Simulation summary

Task: estimate the DFT-r2SCAN result for a (210) slab of Ba2CuNbO6 (space group Fm-3m) (remark: may be polar).
Answer: γ_surf 1.12 J/m^2

Q: What does a learned potential, on a structure that the potential relaxed and DFT didn't give for Zr25Pd3Ge12 (space group P63/mcm)?
A: The MLIP-relaxed volume (no DFT relaxation) is 19.55 Å³/atom, the formation energy from a machine-learning potential on its own relaxed structure without DFT relaxation is -0.760 eV atom⁻¹ and the ΔE_MLIP vs. competing phases (MLIP-relaxed, not DFT-relaxed) is 46 meV atom⁻¹.

Q: What does band alignment (HSE06, as a correction to r2SCAN+rVV10) give for a (001) slab of Li2CdSiSe4 (space group I-42m) (against: water) (remark: about 1.3 eV less on a face of like energy)?
A: The HER driving force of conduction-band electrons at pH 7 from HSE06 is 1.94 eV.

Q: What does DFT-HSE06 give for NbVO5 (space group Pnma)?
A: The computed energy gap is 3.27 eV.

Task: estimate the DFT-r2SCAN result for a (001) slab of BiHf7O16 (space group P1).
Answer: γ_surf 1.22 J/m^2

Task: estimate the r2SCAN+rVV10 result for RbTi4TaO2N4 (space group P63/mmc).
Answer: shear modulus G 142 GPa and Young's modulus E 352 GPa

Q: What does r2SCAN+rVV10 give for molybdenum tetrasulfide (space group I4/mcm)?
A: The cell volume per atom is 21.4 Å³/atom.

Q: What does r2SCAN+rVV10 give for a (111) slab of ZnIn2SnN4 (space group I-42m)?
A: The γ_surf is 2.05 J/m^2.

Task: estimate the DFT-r2SCAN result for RuZn3 (space group Pm-3m).
Answer: crystallographic density Dx 9.24 g/cm3, energy relative to competing phases -28 meV atom⁻¹, atomisation energy per atom 2.85 eV atom⁻¹ and D(EF) 0.33 per eV per atom

Task: estimate the DFT-r2SCAN result for Sr4CaO5 (space group P2/m).
Answer: computed energy gap 3.86 eV

Task: estimate the DFT-r2SCAN result for ZrRhGe2 (space group Pbam).
Answer: bulk modulus K 162 GPa

Q: What does DFT-r2SCAN give for Cu3Cd2Zn2Al3Te8Se2 (space group C2)?
A: The computed Eg (direct) is 1.30 eV.

Q: What does DFT-PBEsol give for TiTa5Re10N24 (space group C2/m)?
A: The cell volume per atom is 10.8 Å³/atom.

Task: estimate the DFT-PBEsol result for ZrGeSi (space group Cmcm).
Answer: crystallographic density Dx 6.24 g/cm3, energy relative to competing phases 13 meV atom⁻¹ and D(EF) 0.22 per eV per atom

Q: What does DFT-r2SCAN give for a (001) slab of IrPt3Pb4 (space group P21/m)?
A: The electron work function is 4.01 eV.

Q: What does DFT-r2SCAN give for CaCoB2 (space group Pnma)?
A: The crystallographic density Dx is 4.35 g/cm3, the energy relative to competing phases is 156 meV atom⁻¹, the atomisation energy per atom is 5.01 eV atom⁻¹ and the D(EF) is 0.05 per eV per atom.